With GFN1-xTB (tight binding), we obtain for NbW7 (space group P4/mmm) (+1.2% uniaxial strain along [110]) a strain energy of 2.231 meV per atom and an axial stress under uniaxial loading (tensile positive) of 3.366 GPa.